Calculated properties

At the PET-MAD corrected by r2SCAN+rVV10, by classical dynamics level, InSrI3 in #63 (element: I, temperature: 600, vacancies: 2) shows a log10 of I's tracer diffusion coefficient (or its upper limit) at 600 K with 2% of its sites empty, in dynamics under a potential corrected by DFT of -7.42 cm²/s, a log10 of I's ionic conductivity (or its upper limit) at 600 K with 2% of its sites empty, in dynamics under a potential corrected by DFT of -2.74 S/cm and an activation energy of I's diffusion with 2% of its sites empty, in dynamics under a potential corrected by DFT of 0.03 eV.

At the DFT (r2SCAN) level, Zr12CuC8 in R-3m shows a volume of 16 Å³/atom.

At the r2SCAN+rVV10 level, HgCu2SiSe3S in #8 shows an elongation of the equilibrium shape of 1.02.

At the r2SCAN+rVV10 level, Nb8PtSe20 in #12 shows a formation energy of -0.9 eV/atom.

At the DFT (r2SCAN) level, Ag8Al8PoS15 in C2 shows a formation energy of -0.9 eV/atom.

According to DFT (r2SCAN), Nb2ZrC2 in #71 has a surface energy of the lowest termination of the easiest face at the C-rich limit of 2.15 J/m² and a work function of the lowest termination of the easiest face at the C-rich limit of 3.81 eV.

At the DFT (r2SCAN) level, InAsTe3 in #160 shows a volume of 31 Å³/atom.

At the r2SCAN+U level, Mo16RhMg7O32 in #121 shows a largest atomic moment of 1.81 μB, a magnetisation of 0.00 T and a lead of parallel spins over the best other order of -239.5 meV per magnetic atom.

At the r2SCANh level, CdGaPS in R3m shows a formation energy of -0.7 eV/atom.

According to hybrid DFT (HSE06), 2H-TaLiS2 has a computed least direct gap of 2.13 eV and a computed band gap with spin-orbit coupling of 1.12 eV.

According to DFT (PBEsol), VTi3C4 in #65 has a formation energy of -0.8 eV/atom.

According to DFT (r2SCAN), Ga6Ni4Nd in #187 (remark: 4f moments left out) has a net magnetic moment of 0.0 μB/atom.

At the DFT (r2SCAN) level, Ca2SrO3 in #71 shows a volume of 15 Å³/atom.

At the DFT (r2SCAN) level, Y4BSe3 in #166 shows a density of 5.44 g/cm³, an energy above competing phases of 121 meV/atom and a states at Fermi level of 0.51 per eV per atom.

According to DFT (r2SCAN), a V_N^0 center in Zr8N5 in #12 has a change of the net moment by a vacancy of 0.00 μB.

At the rev-vdW-DF2 level, Y3C in #12 shows a net magnetic moment of 0.0 μB/atom.

At the hybrid DFT (HSE06) level, SrAu2S4O16 in #70 shows a formation energy of -1.3 eV/atom.

At the DFT (r2SCAN) level, ScNb3O9 in C2/c shows a density of 3.28 g/cm³, an energy above competing phases of 148 meV/atom and a cohesive energy of 6.72 eV/atom.

At the HSE06 with spin-orbit coupling where it matters, at 300 K level, Mg3MoN4 in Pmn21 shows a density-of-states mass of the electrons in HSE06 of 4.95 mₑ.

At the r2SCAN+rVV10 level, rock-salt burnt lime in #225 shows a density-of-states mass of the electrons of 1.32 mₑ, a density-of-states mass of the holes of 3.41 mₑ, an electrons' least distance to the next band, among the states near their edge of 4.54 eV, an electron mass in the lightest direction of 0.57 mₑ, an electron mass in the heaviest direction of 0.57 mₑ and a distance from the electrons' edge to the other spin's of 0.00 eV. As measured, CaO (phase not stated) has an electron mass of 0.68 m_e (700 to 800 K, polaron, Hall mobility).

According to DFT (r2SCAN), BeOsMo in #46 has a net magnetic moment of 0.0 μB/atom.

According to DFT (r2SCAN), Ti5Co2Zn4 in Pbam has a bulk modulus of 131 GPa.

According to hybrid DFT (HSE06), KCs2SbCl6 in #225 has a computed least direct gap of 4.20 eV and a computed band gap with spin-orbit coupling of 4.05 eV.

At the DFT (r2SCAN) level, a V_Pt^0 center in PtErSi in #62 (remark: 4f moments left out) shows a change of the net moment by a vacancy of 0.00 μB.